Within scalar-relativistic CCSD(T), an isolated pair of neutral C and Tc atoms (lowest electronic state found, head-on collision, by centre-of-mass energy) (remark: not checked against measurements) is found to have a classical turning point at 1000 eV of 0.4018 Å and a classical turning point at 3000 eV of 0.2584 Å.
the Ar + Ga system (two neutral atoms in free space) (lowest-lying state found, central collision (b = 0), energy in the centre-of-mass frame) was studied in scalar-relativistic CCSD(T) (remark: not checked against measurements), where its classical turning point at 1000 eV equals 0.514 Å.
the Be + Tl system (two neutral atoms in free space) (lowest-lying state found, central collision (b = 0), energy in the centre-of-mass frame) was studied in scalar-relativistic ωB97M-V (remark: not checked against measurements; lacks spin-orbit coupling, which matters here), where its classical turning point at 1 eV equals 1.945 Å, its classical turning point at 3 eV equals 1.727 Å, its classical turning point at 10 eV equals 1.413 Å, its classical turning point at 30 eV equals 1.125 Å, its classical turning point at 100 eV equals 0.843 Å and its classical turning point at 300 eV equals 0.615 Å.
Within scalar-relativistic MP2, the Al + Nb system (two neutral atoms in free space) (lowest-lying state found, central collision (b = 0), energy in the centre-of-mass frame) (remark: not checked against measurements; less sure, as one determinant describes the pair poorly) is found to have a classical turning point at 1 eV of 1.901 Å, a classical turning point at 3 eV of 1.763 Å, a classical turning point at 10 eV of 1.540 Å, a classical turning point at 300 eV of 0.739 Å and a classical turning point at 1000 eV of 0.510 Å.
the Sr + Ir system (two neutral atoms in free space) (lowest-lying state found, central collision (b = 0), energy in the centre-of-mass frame) was studied in scalar-relativistic PBE0 (remark: not checked against measurements), where its classical turning point at 300 eV equals 0.946 Å, its classical turning point at 1000 eV equals 0.707 Å and its classical turning point at 3000 eV equals 0.519 Å.
Within scalar-relativistic MP2, an isolated pair of neutral N and Ni atoms (lowest electronic state found, head-on collision, by centre-of-mass energy) (remark: not checked against measurements; far from CCSD(T), as second order isn't enough) is found to have a classical turning point at 1 eV of 1.209 Å and a classical turning point at 3 eV of 1.171 Å.
the Ar + Rh system (two neutral atoms in free space) (lowest-lying state found, central collision (b = 0), energy in the centre-of-mass frame) was studied in scalar-relativistic r2SCAN (remark: not checked against measurements), where its classical turning point at 1 eV equals 2.034 Å, its classical turning point at 3 eV equals 1.813 Å, its classical turning point at 10 eV equals 1.561 Å, its classical turning point at 30 eV equals 1.303 Å, its classical turning point at 100 eV equals 1.025 Å and its classical turning point at 300 eV equals 0.801 Å.
Within scalar-relativistic CCSD(T), the Ne + Rb system (two neutral atoms in free space) (lowest-lying state found, central collision (b = 0), energy in the centre-of-mass frame) (remark: not checked against measurements) is found to have a classical turning point at 1000 eV of 0.4569 Å and a classical turning point at 3000 eV of 0.2985 Å.
the C + S system (two neutral atoms in free space) (lowest-lying state found, central collision (b = 0), energy in the centre-of-mass frame) was studied in scalar-relativistic CCSD(T) (remark: not checked against measurements; the basis may hold a barely bound electron too tightly), where its classical turning point at 3000 eV equals 0.1729 Å.
Within scalar-relativistic CCSD(T), an isolated pair of neutral B and Kr atoms (lowest electronic state found, head-on collision, by centre-of-mass energy) (remark: not checked against measurements) is found to have a classical turning point at 1 eV of 2.096 Å, a classical turning point at 3 eV of 1.710 Å, a classical turning point at 10 eV of 1.364 Å, a classical turning point at 30 eV of 1.096 Å, a classical turning point at 100 eV of 0.812 Å and a classical turning point at 300 eV of 0.565 Å.
Within scalar-relativistic MP2, an isolated pair of neutral Zr and In atoms (lowest electronic state found, head-on collision, by centre-of-mass energy) (remark: not checked against measurements) is found to have a classical turning point at 1 eV of 2.186 Å, a classical turning point at 3 eV of 2.053 Å, a classical turning point at 30 eV of 1.513 Å and a classical turning point at 100 eV of 1.198 Å.
the Ag + Cs system (two neutral atoms in free space) (lowest-lying state found, central collision (b = 0), energy in the centre-of-mass frame) was studied in scalar-relativistic LDA (remark: not checked against measurements), where its classical turning point at 1 eV equals 2.110 Å, its classical turning point at 3 eV equals 1.981 Å, its classical turning point at 10 eV equals 1.758 Å, its classical turning point at 30 eV equals 1.511 Å, its classical turning point at 100 eV equals 1.230 Å and its classical turning point at 300 eV equals 0.987 Å.
the K + As system (two neutral atoms in free space) (lowest-lying state found, central collision (b = 0), energy in the centre-of-mass frame) was studied in scalar-relativistic ωB97M-V (remark: not checked against measurements), where its classical turning point at 1000 eV equals 0.527 Å and its classical turning point at 3000 eV equals 0.3558 Å.
an isolated pair of neutral Ge and Pd atoms (lowest electronic state found, head-on collision, by centre-of-mass energy) was studied in scalar-relativistic ωB97M-V (remark: not checked against measurements), where its classical turning point at 1 eV equals 1.774 Å, its classical turning point at 3 eV equals 1.694 Å, its classical turning point at 10 eV equals 1.541 Å, its classical turning point at 30 eV equals 1.346 Å, its classical turning point at 100 eV equals 1.104 Å and its classical turning point at 300 eV equals 0.869 Å.
the Cr + Lu system (two neutral atoms in free space) (lowest-lying state found, central collision (b = 0), energy in the centre-of-mass frame) was studied in scalar-relativistic LDA (remark: not checked against measurements), where its classical turning point at 1 eV equals 1.696 Å, its classical turning point at 3 eV equals 1.609 Å, its classical turning point at 10 eV equals 1.450 Å, its classical turning point at 30 eV equals 1.260 Å, its classical turning point at 100 eV equals 1.030 Å and its classical turning point at 300 eV equals 0.827 Å.
the Ar + Zn system (two neutral atoms in free space) (lowest-lying state found, central collision (b = 0), energy in the centre-of-mass frame) was studied in scalar-relativistic MP2 (remark: not checked against measurements), where its classical turning point at 1 eV equals 2.310 Å, its classical turning point at 3 eV equals 1.913 Å, its classical turning point at 10 eV equals 1.538 Å, its classical turning point at 30 eV equals 1.248 Å, its classical turning point at 100 eV equals 0.948 Å and its classical turning point at 300 eV equals 0.711 Å.
the Se + Ir system (two neutral atoms in free space) (lowest-lying state found, central collision (b = 0), energy in the centre-of-mass frame) was studied in scalar-relativistic MP2 (remark: not checked against measurements; lacks spin-orbit coupling, which matters here), where its classical turning point at 1 eV equals 1.718 Å, its classical turning point at 3 eV equals 1.667 Å, its classical turning point at 10 eV equals 1.549 Å, its classical turning point at 30 eV equals 1.381 Å and its classical turning point at 100 eV equals 1.150 Å.
an isolated pair of neutral Ti and Ag atoms (lowest electronic state found, head-on collision, by centre-of-mass energy) was studied in scalar-relativistic CCSD(T) (remark: not checked against measurements), where its classical turning point at 1000 eV equals 0.599 Å and its classical turning point at 3000 eV equals 0.4127 Å.
an isolated pair of neutral Co and Ge atoms (lowest electronic state found, head-on collision, by centre-of-mass energy) was studied in scalar-relativistic CCSD(T) (remark: not checked against measurements; less sure, as one determinant describes the pair poorly), where its classical turning point at 1 eV equals 1.688 Å and its classical turning point at 100 eV equals 0.993 Å.
the O + Ge system (two neutral atoms in free space) (lowest-lying state found, central collision (b = 0), energy in the centre-of-mass frame) was studied in scalar-relativistic LDA (remark: not checked against measurements), where its classical turning point at 1000 eV equals 0.3976 Å and its classical turning point at 3000 eV equals 0.2545 Å.
Within scalar-relativistic PBE0, the Pt + Au system (two neutral atoms in free space) (lowest-lying state found, central collision (b = 0), energy in the centre-of-mass frame) (remark: not checked against measurements; lacks spin-orbit coupling, which matters here) is found to have a classical turning point at 1 eV of 1.992 Å, a classical turning point at 3 eV of 1.908 Å, a classical turning point at 10 eV of 1.745 Å, a classical turning point at 30 eV of 1.536 Å and a classical turning point at 100 eV of 1.274 Å.
Within scalar-relativistic PBE0, the Cd + Ba system (two neutral atoms in free space) (lowest-lying state found, central collision (b = 0), energy in the centre-of-mass frame) (remark: not checked against measurements) is found to have a classical turning point at 1000 eV of 0.734 Å and a classical turning point at 3000 eV of 0.530 Å.
Within scalar-relativistic PBE0, an isolated pair of neutral Sb and Pb atoms (lowest electronic state found, head-on collision, by centre-of-mass energy) (remark: not checked against measurements) is found to have a classical turning point at 300 eV of 1.044 Å, a classical turning point at 1000 eV of 0.782 Å and a classical turning point at 3000 eV of 0.574 Å.
Within scalar-relativistic r2SCAN, the H + Nb system (two neutral atoms in free space) (lowest-lying state found, central collision (b = 0), energy in the centre-of-mass frame) (remark: not checked against measurements) is found to have a classical turning point at 1000 eV of 0.1829 Å and a classical turning point at 3000 eV of 0.0973 Å.
Within scalar-relativistic PBE0, an isolated pair of neutral Sc and Pb atoms (lowest electronic state found, head-on collision, by centre-of-mass energy) (remark: not checked against measurements) is found to have a classical turning point at 300 eV of 0.894 Å, a classical turning point at 1000 eV of 0.649 Å and a classical turning point at 3000 eV of 0.4589 Å.
the N + Pb system (two neutral atoms in free space) (lowest-lying state found, central collision (b = 0), energy in the centre-of-mass frame) was studied in scalar-relativistic CCSD(T) (remark: not checked against measurements), where its classical turning point at 1000 eV equals 0.4874 Å and its classical turning point at 3000 eV equals 0.325 Å.
the P + Au system (two neutral atoms in free space) (lowest-lying state found, central collision (b = 0), energy in the centre-of-mass frame) was studied in scalar-relativistic MP2 (remark: not checked against measurements), where its classical turning point at 1000 eV equals 0.588 Å.
the Be + V system (two neutral atoms in free space) (lowest-lying state found, central collision (b = 0), energy in the centre-of-mass frame) was studied in scalar-relativistic PBE0 (remark: not checked against measurements), where its classical turning point at 1000 eV equals 0.285 Å and its classical turning point at 3000 eV equals 0.1658 Å.
Within scalar-relativistic LDA, an isolated pair of neutral Li and S atoms (lowest electronic state found, head-on collision, by centre-of-mass energy) (remark: not checked against measurements) is found to have a classical turning point at 1000 eV of 0.2213 Å and a classical turning point at 3000 eV of 0.1157 Å.
Within scalar-relativistic MP2, the Co + Hf system (two neutral atoms in free space) (lowest-lying state found, central collision (b = 0), energy in the centre-of-mass frame) (remark: not checked against measurements; lacks spin-orbit coupling, which matters here; far from CCSD(T), as second order isn't enough) is found to have a classical turning point at 1 eV of 1.459 Å, a classical turning point at 3 eV of 1.429 Å and a classical turning point at 10 eV of 1.352 Å.
Within scalar-relativistic CCSD(T), the Ni + Cs system (two neutral atoms in free space) (lowest-lying state found, central collision (b = 0), energy in the centre-of-mass frame) (remark: not checked against measurements) is found to have a classical turning point at 3 eV of 1.772 Å, a classical turning point at 10 eV of 1.572 Å, a classical turning point at 30 eV of 1.349 Å, a classical turning point at 100 eV of 1.092 Å, a classical turning point at 300 eV of 0.871 Å and a classical turning point at 1000 eV of 0.636 Å.
Within scalar-relativistic Hartree-Fock, an isolated pair of neutral As and Ta atoms (lowest electronic state found, head-on collision, by centre-of-mass energy) (remark: not checked against measurements; lacks spin-orbit coupling, which matters here) is found to have a classical turning point at 1 eV of 1.990 Å, a classical turning point at 3 eV of 1.871 Å, a classical turning point at 10 eV of 1.673 Å, a classical turning point at 30 eV of 1.428 Å and a classical turning point at 100 eV of 1.146 Å.